Computed values

rhombohedral antimony in R-3m, rhombohedral | DFT (PBE) (remark: doubtful) | electronic density of states near the Fermi level (within about 0.2 eV): 0.087 states/eV per atom
MnRhP4 in P2/m | DFT (r2SCAN) | electronic density of states near the Fermi level (within about 0.2 eV): 0.259 states/eV per atom | spin polarisation of the electronic states near the Fermi level: -39.91 % | largest local magnetic moment (spin contribution): 0.279 μ_B